r²SCAN+rVV10//rev-vdW-DF2 predicts that the Cl adatom on C6H6-precovered, Si-terminated Mo3Si(110) (3.0 C6H6 per nm²) (2.03 nm² cell) (remark: the same calculation in rev-vdW-DF2 missed its lab check on clean surfaces; the clean surface's cell may differ in width) has a change in adsorption energy from the clean surface (positive if weaker) of -0.15 eV. PBEsol predicts that the [-12-10]-oriented step edge, as found on vicinal surfaces inclined toward (0001), on the (10-11) face of ruthenium in No. 194 (unreconstructed, terrace ending in a close pair of planes, one layer high, from the vicinal (30-34) surface with terraces 15.6 Å wide, second lowest-energy edge termination in PBEsol, whose least coordinated atom is Ru with 7 neighbours, mean over the Ru atoms with 8 neighbours within 3.15 Å) has an outward displacement from the bulk site (normal to the vicinal surface) of -0.11 Å, a mean change in its bond lengths from the bulk of -1.6 % and a centre of its occupied d states (relative to the Fermi level) of -2.62 eV. HSE06 at r²SCAN's lattice gives a nearest-neighbor S_Si–H_i pair in diamond cubic silicon (charge +1, C3v symmetry, local vibrational mode: the highest of 2, mainly a stretch of Si-H) a harmonic wavenumber (64-site cell, one k-point) of 1960 cm-1. HSE06 on r²SCAN+rVV10 geometries gives HfO2:Ca (Pca2₁, 3.12% cation-site substitution, 1.56% of O sites vacant for charge balance) (clamped to the polar phase's (111) plane at -1% biaxial strain, in its own lowest orientation, one quasi-random Hf31CaO63 cell) (remark: not checked against measurements) a computed band gap (counting any defect levels) of 5.23 eV. RPBE on rescaled r²SCAN geometries predicts that a freestanding [111]-oriented nanowire, 0.44 nm in diameter, of rhodium aluminide in No. 221 (6 atoms per repeat, as Al3Rh3) (remark: its moments gain little, and may vanish with more k-points) has a density of states at the Fermi level of 1.26 states/(eV atom). r²SCAN+rVV10 gives Hf0.5Zr0.5O2:Y (Pca2₁, 6.25% cation-site substitution, 1.56% of O sites vacant for charge balance) ((111) film at -3% biaxial strain, one quasi-random Hf15Zr15Y2O63 cell, uniform polarization reversal through the tetragonal structure) a mean travel of the anions relative to the cations of 0.552 Å and an effective charge of an anion over its travel of -1.97 e. r²SCAN+rVV10 gives one H2 molecule in a-MgSiO3 (at one cell's bottleneck, in a ring of 2 Mg, 3 Si and 5 O atoms, centred 1.98 Å from the nearest atom of the undisturbed glass, closest contact H to O 1.96 Å, at the transition state) (remark: a learned potential made the glass; bonds of the glass change) a Bader charge of the molecule of -0.04 e, a bond length in the molecule of 0.747 Å, a largest displacement of an atom of the glass of 0.65 Å and a strain energy of the glass of 0.41 eV. TASK predicts that a regular Si-Si bond near the interface of SiO2 on Si(001) under 1.5% biaxial compression (1.5 Å into the Si from interface 1, at a site bonded to 1 O + 3 Si) (remark: one site in one model; shallow levels aren't counted; a lower state of another sort isn't counted) has a stable charge across the gap of Si of 0.00 e. r²SCAN+rVV10 gives Gd-substituted wurtzite GaN (16.7% cation-site substitution) ((0001) film at -3% biaxial strain, one quasi-random Ga40Gd8N48 cell, uniform polarization reversal through the layered hexagonal structure) (remark: not checked against measurements) a switching barrier of 547.7 meV per formula unit and an energy of the reversed state relative to the start, with the dopants left in place of 6.3 meV per formula unit. rev-vdW-DF2 predicts that Ti(HF)(NH)F adsorbed on the N/Ti termination of TiN(100) (remark: this method missed its lab check; some starts fell apart, so it may be short-lived) has a formation energy (against Ti(s), HF(g), NH3(g) and H2(g)) of -2.92 eV. r²SCAN+rVV10 gives a 6-atom Ir cluster on bare α-MoO3(010) (lowest heaped or upright form) a shortest Ir-Ir distance within the cluster of 2.33 Å, a shortest distance to a surface O atom of 1.88 Å, a net Bader charge on the cluster of 1.86 e, a net Hirshfeld spin moment on the cluster of 0.7 μB and an adhesion energy against the free cluster frozen in this shape (positive if bound) of 6.33 eV. r²SCAN+rVV10 gives Y–Ce co-doped polar o-phase HfO2 (Pca2_1) with Y on 12.5% and Ce on 6.25% of cation sites, compensated by vacancies on 3.12% of O sites (stress-free, one quasi-random Hf26Y4Ce2O62 cell) (remark: the polar phase is strongly distorted) an effective coordination number of Y of 6.7, a mean bond length of Y of 2.289 Å, an effective coordination number of Hf of 6.6, a mean bond length of Hf of 2.128 Å, an effective coordination number of Ce of 7.6 and a mean bond length of Ce of 2.315 Å. transition-state theory on r²SCAN+rVV10 predicts that the etch step (*O)3Si(CH3) + H2O(g) → (*O)3Si(OH) + CH4(g) (H2O replacing CH3) on OH-terminated SiO2(101) (α-cristobalite, single silanols, 4.9 OH nm⁻²) (1.63 nm² cell) (remark: this method missed its lab check on barriers) has a log10 of the rate of crossing the barrier in s⁻¹ (from the gas at 1 Torr, per free site, 250 °C) of -13.1, a log10 of the rate of crossing the barrier in s⁻¹ (from the gas at 1 Torr, per free site, 600 °C) of -7.0, a log10 of the rate constant of crossing the barrier in s⁻¹ (from the adsorbed state, 25 °C) of -24.6, a log10 of the rate constant of crossing the barrier in s⁻¹ (from the adsorbed state, 250 °C) of -8.9 and a log10 of the rate constant of crossing the barrier in s⁻¹ (from the adsorbed state, 600 °C) of -0.5. rev-vdW-DF2//r²SCAN+rVV10 predicts that the reaction O-H* + Ru(acac)2(CO)2 → O-Ru(acac)(CO)2* + Hacac (Ru(acac)2(CO)2 = bis(acetylacetonato)dicarbonylruthenium) on amorphous Ta2O5 film surface with an areal OH density of 4.7/nm² (1.27 nm² cell) (remark: r2SCAN+rVV10 missed its lab check on barriers; crowded by its periodic images; one patch of a glass that a learned potential made; the saddle may be that of another motion; the slab has a lower form) has an activation barrier (from the adsorbed state) of 1.41 eV and a transition-state energy (relative to the separated reactants) of -0.08 eV. ωB97X-D3(BJ) predicts that gaseous S2⁻ (doublet, anion of: disulfur) has a S-S distance of 1.987 Å. r²SCAN+rVV10 gives tetragonal (P42/nmc) HfO2 doped with 12.5 at.% Ce (cation basis) (clamped to the polar phase's (111) plane at -2% biaxial strain, in its own lowest orientation, one quasi-random Hf28Ce4O64 cell) (remark: the tetragonal cell is distorted, and is tetragonal only on average) a volume per cation site of 34.51 Å³ and a mean in-plane stress (positive if tensile) of 0.9 GPa.